a-In–Ga–Zn–O with cation ratio In:Ga:Zn = 1:4:1, Ga atom (bonded to 5 O; 2.45 Å from the defect) at interstitial H (charge -1; as a hydroxyl; nearest metals Ga at 2.4 Å, Ga at 2.5 Å, In at 2.5 Å, Ga at 3.3 Å and Ga at 3.5 Å)
functional: HSE06 on r²SCAN geometries
remark: such values missed their lab check; a learned potential made the glass; the structure isn't a minimum in HSE06; metals trap two of the electrons, and in HSE06 such forms are almost never as stable as charge +1; includes a lasting rearrangement of the glass
⁷¹Ga NMR quadrupolar coupling parameter C_Q: 17.0 MHz

amorphous Ga2O3, Ga atom (bonded to 4 O at 1.84 to 1.91 Å), defect-free, quenched sample 7
functional: DFT-r2SCAN
remark: such values missed their lab check; a learned potential made the glass
⁷¹Ga NMR quadrupolar coupling parameter C_Q: 18.1 MHz
electric field gradient asymmetry parameter: 0.78

amorphous ternary oxide containing indium and gallium in a mole ratio of 1 to 2, Ga atom (bonded to 6 O; to 4 O without the defect; 3.02 Å from the defect) at an O vacancy holding two H (charge +2; as one H on metal and a hydroxyl; the missing O was bonded to 2 In and 1 Ga; nearest metals Ga at 1.9 Å, In at 2.3 Å, In at 2.4 Å, In at 3.4 Å and Ga at 3.5 Å)
functional: DFT-r2SCAN
remark: such values missed their lab check; a learned potential made the glass; includes a lasting rearrangement of the glass; the sign means little, as η is near 1
⁷¹Ga NMR quadrupolar coupling parameter C_Q: -11.0 MHz
electric field gradient asymmetry parameter: 0.94

amorphous ternary oxide containing gallium and zinc in a mole ratio of 5 to 1, Ga atom (bonded to 4 O; 2.39 Å from the defect) at interstitial H (charge -1; as a hydroxyl; nearest metals Ga at 2.4 Å, Zn at 2.5 Å, Zn at 2.5 Å, Ga at 2.6 Å and Ga at 2.7 Å)
functional: LAK on r²SCAN geometries
remark: such values missed their lab check; a learned potential made the glass; metals trap two of the electrons; includes a lasting rearrangement of the glass
⁷¹Ga NMR quadrupolar coupling parameter C_Q: 13.1 MHz

amorphous In-Ga-Zn oxide (In:Ga:Zn = 2:3:1), Ga atom (bonded to 4 O at 1.80 to 1.90 Å), defect-free, quenched sample 6
functional: DFT-r2SCAN
remark: such values missed their lab check; a learned potential made the glass
⁷¹Ga NMR quadrupolar coupling parameter C_Q: 27.7 MHz
electric field gradient asymmetry parameter: 0.40

amorphous ternary oxide containing gallium and zinc in a mole ratio of 2 to 1, Ga atom (bonded to 4 O; 3.78 Å from the defect) at an O vacancy with one H 3.5 Å away (charge -1; as H on metal; the missing O was bonded to 2 Ga and 1 Zn; the metals nearest to the vacant site are Ga at 1.3 Å, Ga at 1.8 Å, Zn at 2.1 Å, Ga at 3.2 Å and Ga at 3.5 Å)
functional: LAK on r²SCAN geometries
remark: such values missed their lab check; a learned potential made the glass; metals trap two of the electrons; the sign means little, as η is near 1
⁷¹Ga NMR quadrupolar coupling parameter C_Q: -14.3 MHz

amorphous ternary oxide containing gallium and zinc in a mole ratio of 1 to 1, Ga atom (bonded to 4 O; 3.32 Å from the defect) at an O vacancy holding one H (charge +1; as H on metal; the missing O was bonded to 2 Ga and 1 Zn; nearest metals Ga at 1.8 Å, Ga at 2.7 Å, Zn at 3.0 Å, Zn at 3.5 Å and Ga at 3.6 Å)
functional: LAK on r²SCAN geometries
remark: such values missed their lab check; a learned potential made the glass
⁷¹Ga NMR quadrupolar coupling parameter C_Q: 26.8 MHz

a-In–Ga–Zn–O with cation ratio In:Ga:Zn = 1:3:6, Ga atom (bonded to 4 O at 1.82 to 1.89 Å) (the lower in coupling of 2 such), no defects, quench #7
functional: HSE06 on r²SCAN geometries
remark: such values missed their lab check; a learned potential made the glass
⁷¹Ga NMR quadrupolar coupling parameter C_Q: 13.7 MHz

amorphous In-Ga-Zn oxide (In:Ga:Zn = 3:2:1), Ga atom (bonded to 4 O; 3.99 Å from the defect) at an O vacancy (charge 0; the missing O was bonded to 2 In, 1 Ga and 1 Zn; nearest metals In at 1.7 Å, Ga at 1.8 Å, Zn at 2.2 Å, In at 2.4 Å and In at 3.4 Å)
functional: HSE06 on r²SCAN geometries
remark: such values missed their lab check; a learned potential made the glass
⁷¹Ga NMR quadrupolar coupling parameter C_Q: 11.8 MHz

amorphous ternary oxide containing indium and gallium in a mole ratio of 1 to 5, Ga atom (bonded to 4 O; 1.91 Å from the defect) at an O vacancy (charge +2; the missing O was bonded to 3 Ga; nearest metals Ga at 1.9 Å, Ga at 1.9 Å, Ga at 2.0 Å, Ga at 3.5 Å and Ga at 3.6 Å)
functional: HSE06 on r²SCAN geometries
remark: such values missed their lab check; a learned potential made the glass
⁷¹Ga NMR quadrupolar coupling parameter C_Q: -18.3 MHz